crystal & space group & case & theory & electron affinity (EA) [eV] & experiment \\
\hline
BN & P-6m2, #187 & 2D form, 3 ML & SCAN & 1.12 & BN (cubic, F-43m): electron affinity -0.3 eV \\
ordered MgI1.25Br0.75 & Cm, #8 & 2D form, number of layers: 1 & r2SCAN+D3(BJ) & 2.40 & - \\